Calculated properties

HSE06 run on (10-11) O3 Sr1 Ti1 surface [#148], film 13.3 angstroms in thickness finished: theoretical band gap = 4.76 eV; vs observed: O3 Sr1 Ti1 (perovskite): band gap 3.2 eV (n-type anode, band-gap light photon energy)
HSEsol run on (0001) D019 Co3Pt surface [#194], film 6.1 angstroms in thickness finished: theoretical band gap = 0.00 eV
DD-RSH-CAM run on AlGaGe2Se2 [P2/m] finished: theoretical band gap = 1.49 eV
HSE06 run on La4Ni5PtMn2Si8 [I-42m] finished: theoretical band gap = 0.00 eV